[r2SCAN-D4//ωB97X-D3(BJ)] reaction Rh(PF3)4(g) + e⁻ → Rh(PF3)3⁺(g) + PF3⁻(g) + e⁻ (remark: not checked against measurements): thermochemical onset at 0 K = 9.00 eV
[r2SCAN+rVV10//rev-vdW-DF2] *(CH3)3CNH2 → *CH3C(CH2)(CH3)NH2 + *H over Cu(111) (remark: the same calculation in rev-vdW-DF2 missed its lab check): activation energy from the adsorbed reactant = 1.42 eV, apparent activation barrier, referenced to the gas-phase reactant = 0.29 eV
[DD-RSH-CAM] Si2ON2 in Cmc21, interstitial Au (remark: a lower state may be missing; spin-orbit coupling matters here, and is left out; the carriers may be the host's own; less sure for a partly filled d or f shell; a charge may not be stable; the host's gap may be too wide; this method missed its lab check): trap level Et − Ev (2+/3+) = 0.39 eV, trap depth Ec − Et (2+/3+) = 7.72 eV, trap level Et − Ev (+/2+) = 0.47 eV, trap depth Ec − Et (+/2+) = 7.63 eV
[ωB97X-D3(BJ)] gaseous InMe2(SiH3), name: dimethyl(silyl)indium: In Hirshfeld charge = 0.51 e, Hirshfeld charge on each CH3 ligand = -0.19 e, silyl group charge (Hirshfeld) = -0.13 e
[rev-vdW-DF2] adsorbed Ti(HCl)(NH2)Cl2 on N/Ti-terminated TiN(100): net charge of the adsorbed species by Bader analysis = -0.37 e, Δφ on adsorption at 1.07 nm² per adsorbate = 0.24 eV, highest-frequency harmonic mode of the adsorbate = 3429 cm-1
[B2GP-PLYP-D3(BJ)//ωB97X-D3(BJ)] the gas-phase dissociative electron attachment e⁻ + PdF2 → PdF + F⁻ (remark: not checked against measurements; a ground state's spin is unsure): thermochemical onset at 0 K = -0.42 eV
[r2SCAN] near-interface V_O in a Hf0.5Zr0.5O2/SiO2/Si(001) heterostructure, 0.1 Å into the amorphous SiO2 from interface 3, the second interface of SiO2 with Hf0.5Zr0.5O2, at a site bonded to 2 Hf + 1 Zr, Fermi level at the VBM of Si, against O2 molecules (remark: one site in one model; not checked against measurements): formation energy of the defect with charge q = +1 = 6.02 eV, formation energy of the defect with charge q = 0 = 6.16 eV
[RPBE + defect scattering theory] iridium in Fm-3m, no. 225, O interstitial: dilute-limit defect resistivity per at.% = 4.31 μΩ cm per at.%
[HSE06 ΔSCF on r2SCAN+rVV10 geometries] amorphous HfO2 surface with OH at an areal density of 6.7 nm⁻², Al atom (bonded to 3 C, and to O of the surface) of intact adsorbed AlMe3, surface coverage 0.84 nm⁻² (remark: not checked against measurements; one small patch, and a learned potential made the glass; a bond of the surface opens): Al 2p3/2 binding energy shift relative to Al bonded to 3 C in gas-phase trimethylaluminum = -2.16 eV
[rev-vdW-DF2//r2SCAN+rVV10] non-crystalline Si3N4 with 4.3 surface NH2 and 4.3 surface NH per square nanometer, reaction N-H* + Hf(NMe2)4 → N-Hf(NMe2)3* + HNMe2 (Hf(NMe2)4 = tetrakis(dimethylamido)hafnium) at a full inhibitor layer of HCOOH (bound by HCOOH + NH2* → CHO2* + NH3; 4.3 per nm²), cell footprint 1.16 nm² (remark: not checked against measurements; an unconfirmed saddle; its edge-sharing tetrahedra may be unusually reactive; one patch of a glass that a learned potential made; the slab has a lower form): apparent activation energy relative to the separated reactants = -0.17 eV, activation energy Ea referenced to the adsorbed state = 0.70 eV, ΔETS, inhibited minus uninhibited surface, each at its best site = 0.47 eV
[unimolecular rate theory on CCSD(T)//PBE0-D3(BJ)] gaseous CH2NCCH, 10 Pa in 100 Pa N2 (remark: the same calculation in ωB97M-V missed its lab check on main-group rates; faster routes may be missing): log10 of the upper-bound overall first-order rate of one-step unimolecular decomposition in s⁻¹ at 100 °C = -41.6, log10 of the upper-bound overall first-order rate of one-step unimolecular decomposition in s⁻¹ at 200 °C = -29.2, log10 of the upper-bound overall first-order rate of one-step unimolecular decomposition in s⁻¹ at 300 °C = -21.2, log10 of the upper-bound overall first-order rate of one-step unimolecular decomposition in s⁻¹ at 400 °C = -15.6
[HSE06] α-gallium(III) oxide in R-3c, no. 167, substitutional Mg on the Ga site (remark: not checked against measurements): highest thermodynamically stable charge state = 1 e, lowest stable charge state = -1 e